Simulation summary

Compound & Symmetry & Functional & Maximum polar-mode LO frequency ωLO [cm^-1] \\
\hline
BiO(NO3) & Pcca & r2SCAN and r2SCAN+rVV10 & 1639 \\
aluminum niobate & Pnc2, orthorhombic & r2SCAN & 912 \\